Simulation summary

Task: estimate the r2SCAN result for orthorhombic Ga<sub>2</sub>NbO<sub>5</sub> (Pca2<sub>1</sub>).
Answer: formation energy per atom -2.3 eV atom⁻¹

Task: estimate the r²SCAN+rVV10 result for a (0001)-oriented surface of hexagonal Ta<sub>2</sub>MnCo<sub>3</sub> (P6<sub>3</sub>/mmc).
Answer: surface formation energy 3.0 J/m^2

Task: estimate the r²SCAN+rVV10 result for rhombohedral TaNb<sub>2</sub>Se<sub>5</sub> (R3m).
Answer: calculated bandgap 0.0 eV

Task: estimate the r2SCAN result for orthorhombic LiPtH<sub>3</sub> (Cmcm).
Answer: ρ 7.28 g/cm³, decomposition energy (negative if stable) 90 meV/atom, E<sub>coh</sub> per atom 3.14 eV atom⁻¹ and D(E<sub>F</sub>) 0.05 per eV per atom

Q: What does r2SCAN give for Lu2FeCoC2 (P42/mcm)?
A: The B<sub>0</sub> is 138 GPa.

Q: What does r²SCAN+rVV10 give for orthorhombic Ag<sub>2</sub>Nb<sub>2</sub>S<sub>5</sub> (Cmcm)?
A: The ρ is 5.18 g/cm³, the decomposition energy (negative if stable) is 146 meV/atom, the E<sub>coh</sub> per atom is 4.64 eV atom⁻¹ and the D(E<sub>F</sub>) is 0.13 per eV per atom.

Task: estimate the r2SCAN result for tetragonal TiVSi<sub>4</sub> (P4/mmm).
Answer: magnetic moment 0.0 μB/atom

Q: What does r²SCAN+DMFT at 600 K with a fixed double counting, paramagnetic give for RuB (P-6m2)?
A: The paramagnetic DMFT band gap is 0.0 eV, the DMFT quasiparticle mass enhancement m*/m<sub>b</sub> is 1.11, the DMFT Sommerfeld coefficient C<sub>el</sub>/T per formula unit is 1.3 mJ/(mol K²), the largest equal-time local moment along one axis in DMFT is 1.49 Bohr magnetons and the largest long-time local moment (z component, paramagnetic DMFT) is 0.00 Bohr magnetons.

Q: What does r2SCAN give for hexagonal ZnAlN (P6<sub>3</sub>/mmc)?
A: The mean atomic volume is 13 A^3/atom.

Q: What does r2SCAN give for LiCa2CuSeS2 (R3m)?
A: The formation energy per atom is -1.7 eV atom⁻¹.

Task: estimate the r²SCAN+rVV10 result for orthorhombic LaGa<sub>2</sub>P<sub>3</sub> (Pmc2<sub>1</sub>).
Answer: magnetic moment 0.0 μB/atom

Q: What does HSE06+D3 give for monoclinic Ti<sub>8</sub>Cu<sub>3</sub>Te (C2/m)?
A: The ρ is 6.43 g/cm³ and the decomposition energy (negative if stable) is 40 meV/atom.